Calculated properties

* bare β-Ga<sub>2</sub>O<sub>3</sub> (010) surface, surface Ga atom (bonded to 5 O; 1.7 Å below the adsorbate-free surface's top heavy atom) beside reacted AlEt3 (split into C4H10Al (on Ga and O) and C2H5 (on Ga)), areal coverage of 0.73 per square nanometer: r2SCAN ΔSCF on r2SCAN+rVV10 geometries (remark: its lab check passed, but had no case like this; the surface is metastable, as it has a lower form; its calibration, in a metal, may not carry over; other products may be lower) BE(Ga 2p3/2) relative to E<sub>vac</sub> of the surface prior to adsorption (single-line experimental calibration) 1123.54 eV